{"formula": "rutile-structured TiO₂ with Ti-site co-substitution of 1 Zn and 1 W per 16-f.u. supercell", "case": "most stable configuration found, relaxed to zero stress, Fmm2, undistorted rutile cell axes a ≤ b", "xc": "GGA-PBEsol", "remark": "not checked against measurements; its symmetry isn't settled", "lattice parameter a [Å]": 4.607, "length of lattice vector b [Å]": 4.607, "cell length c [Å]": 2.948, "formula unit volume V_fu [Å³]": 31.29, "max. cell-angle deviation from 90° [degrees]": 0.3}
{"formula": "layered hexagonal (held flat) AlN with Mg on 25% of the cation sites and Zr on 25% of the cation sites, with the dopants filling adjacent basal planes in turn", "case": "stress-free, Al24Mg12Zr12N48 cell", "xc": "GGA-PBEsol", "remark": "not checked against measurements", "lattice parameter a [Å]": 3.550, "c-axis length [Å]": 4.261}
{"formula": "Sr-Hf co-doped h-BN-like GaN (8.33% Sr, 8.33% Hf of cation sites), constrained to be planar", "case": "stress-free, Ga₄₀Sr₄Hf₄N₄₈ SQS supercell, one configuration", "xc": "r2SCAN+rVV10", "remark": "not checked against measurements", "lattice parameter a [Å]": 3.417, "c-axis length [Å]": 4.738}
{"formula": "perovskite-phase SrZrO₃ with 2 scandium substituted for zirconium and 1 oxygen vacancy for every 8 formula units", "case": "Pm-symmetry configuration, lowest in energy of those found, stress σ = 0, pseudocubic directions with c ≥ b ≥ a", "xc": "LDA", "remark": "not checked against measurements", "lattice parameter a [Å]": 4.039, "length of lattice vector b [Å]": 4.042, "cell length c [Å]": 4.050, "formula unit volume V_fu [Å³]": 66.12, "avg. ∠M–X–M (X = anion linking MX₆ octahedra) [degrees]": 154.8, "max. cell-angle deviation from 90° [degrees]": 0.4}
{"formula": "Be/Ge co-doped rocksalt AlN with 12.5% Be and 12.5% Ge on the cation sites", "case": "stress-free, Al₃₆Be₆Ge₆N₄₈ SQS supercell, one configuration", "xc": "LDA", "remark": "not checked against measurements", "lattice parameter a [Å]": 4.011}
{"formula": "perovskite BaZrO₃ with 1 Al_Zr and 1 Nb_Zr substitutions in 8 formula units", "case": "lowest arrangement found, stress-free, space group Pm-3m, pseudocubic axes a ≤ b ≤ c", "xc": "r2SCAN+rVV10", "remark": "not checked against measurements", "lattice parameter a [Å]": 4.145, "length of lattice vector b [Å]": 4.145, "cell length c [Å]": 4.145, "formula unit volume V_fu [Å³]": 71.19, "avg. ∠M–X–M (X = anion linking MX₆ octahedra) [degrees]": 180.0}
{"formula": "(Sc, F) co-substituted perovskite BaZrO₃ (1 Sc on Zr sites and 1 F on O sites per 8 formula units)", "case": "Pm-symmetry configuration, lowest in energy of those found, stress σ = 0, pseudocubic directions with c ≥ b ≥ a", "xc": "LDA", "remark": "not checked against measurements", "lattice parameter a [Å]": 4.127, "length of lattice vector b [Å]": 4.142, "cell length c [Å]": 4.154, "formula unit volume V_fu [Å³]": 71.01, "avg. ∠M–X–M (X = anion linking MX₆ octahedra) [degrees]": 170.7}
{"formula": "Hf₀.₅Zr₀.₅O₂ (polar orthorhombic, Pca2_1) with Mg on 3.12% of cation sites and O-site vacancies of which 1.56% of O sites are compensating and 1.56% uncompensated", "case": "stress-free, Zr₁₆Hf₁₅MgO₆₂ SQS supercell, one configuration", "xc": "r2SCAN+rVV10", "remark": "not checked against measurements", "lattice parameter a [Å]": 5.227, "unit-cell dimension along the b axis [Å]": 5.040, "c-axis length [Å]": 5.069}